Crystal; Space group; System; Theory; Remark; Result
NiSi2; -; (111)-cut slab, about 9 Å thick, with V for the outermost Si; PBEsol; -; "density of states within about 0.2 eV of the Fermi energy 0.714 states/eV per atom; spin polarization near the Fermi level 68.84 %; maximum spin magnetic moment on a single atom 1.141 μ_B"
CuSnO2; P4mm; -; PBEsol; -; "density of states within about 0.2 eV of the Fermi energy 0.480 states/eV per atom; mean magnitude of the group velocity on the Fermi surface 3.063 10⁵ m/s"
PtIn2; Fm-3m; (111) surface, 3.7 Å film; PBEsol; doubtful; density of states within about 0.2 eV of the Fermi energy 0.659 states/eV per atom
6R-TaS2; -; 2D sheet, 2 layers; PBE+D3(BJ); -; density of states within about 0.2 eV of the Fermi energy 0.597 states/eV per atom
AlZnV2; P4/mmm; (110) face, 7.3 Å film; PBEsol; -; density of states within about 0.2 eV of the Fermi energy 0.719 states/eV per atom
delta′-NbN; -; -; LDA; -; "density of states within about 0.2 eV of the Fermi energy 0.203 states/eV per atom; mean magnitude of the group velocity on the Fermi surface 4.735 10⁵ m/s"
θ-TaN; P-6m2; (11-20) surface, 5.9 Å film; r2SCAN; -; density of states within about 0.2 eV of the Fermi energy 0.544 states/eV per atom
BaSi; Cmcm; (100) face, 12.3 Å film; PBEsol; -; density of states within about 0.2 eV of the Fermi energy 0.674 states/eV per atom
Al4Ba; I4/mmm; (100) face, 9.0 Å film; r2SCAN; -; density of states within about 0.2 eV of the Fermi energy 0.445 states/eV per atom
AgMo; P2_1/m; (010) face, 12.3 Å film; PBEsol; -; density of states within about 0.2 eV of the Fermi energy 0.712 states/eV per atom
Ce2TeI2; R-3m; sheet, 1 layer; LDA; -; "density of states within about 0.2 eV of the Fermi energy 1.440 states/eV per atom; spin polarization near the Fermi level 81.35 %; maximum spin magnetic moment on a single atom 1.598 μ_B"
NbTiCN; P4/mmm; (110) face, 4.4 Å film; WC; -; density of states within about 0.2 eV of the Fermi energy 0.361 states/eV per atom
PtNi; C2/m; (100) face, 13.1 Å film; PBE; -; "density of states within about 0.2 eV of the Fermi energy 1.597 states/eV per atom; spin polarization near the Fermi level -65.13 %; maximum spin magnetic moment on a single atom 0.850 μ_B"
PtGa; -; (110) film, about 10 Å thick, with Mg for the outermost Ga; PBEsol; -; density of states within about 0.2 eV of the Fermi energy 0.367 states/eV per atom
Cu2CeGe2; I4/mmm; (100) face, 8.2 Å film; PBEsol; -; "density of states within about 0.2 eV of the Fermi energy 1.833 states/eV per atom; spin polarization near the Fermi level 66.06 %; maximum spin magnetic moment on a single atom 0.815 μ_B"
TiSeTe; R3m; 2D sheet, 2 layers; PBE+D3(BJ); doubtful; density of states within about 0.2 eV of the Fermi energy 0.465 states/eV per atom
Co4Ru3; C2/m; (100) face, 12.4 Å film; LDA; -; density of states within about 0.2 eV of the Fermi energy 1.611 states/eV per atom
Ge2SiC; P3m1; -; PBE; -; "density of states within about 0.2 eV of the Fermi energy 0.171 states/eV per atom; mean magnitude of the group velocity on the Fermi surface 4.492 10⁵ m/s"
ZrHfN2; P-6m2; (11-20) face, 7.9 Å film; PBEsol; -; density of states within about 0.2 eV of the Fermi energy 0.550 states/eV per atom
CrB-type SrSi; Cmcm; (100) face, 9.6 Å film; PBE+D3(BJ); -; density of states within about 0.2 eV of the Fermi energy 0.527 states/eV per atom
Cu; Fm-3m; (110) face, 19.3 Å film; PBEsol; -; density of states within about 0.2 eV of the Fermi energy 0.326 states/eV per atom
Hf4C3N; R-3m; (11-20) face, 8.1 Å film; PBEsol; -; density of states within about 0.2 eV of the Fermi energy 0.281 states/eV per atom
RuPd2NiGe2; P-4m2; (001) surface, 6.4 Å film; r2SCAN; -; density of states within about 0.2 eV of the Fermi energy 1.035 states/eV per atom
Sn8PtPd; C222; (100) face, 12.9 Å film; PBE; -; density of states within about 0.2 eV of the Fermi energy 0.526 states/eV per atom